Ti2FeIr2PdZnGa (I212121, No. 24)
functional: HISS
remark: doubtful: it includes the strain energy of another functional's geometry
energy of mixing from Ti2FeIr2PdZn2 and Ti2FeIr2PdGa2 in the P-4m2 structure: -91.73 meV/atom

Ti4Fe2Ir4Pd2ZnGa3 (Fmm2, No. 42)
functional: BLYP
remark: doubtful: it includes the strain energy of another functional's geometry
energy of mixing from Ti2FeIr2PdZn2 and Ti2FeIr2PdGa2 in the P-4m2 structure: -11.27 meV/atom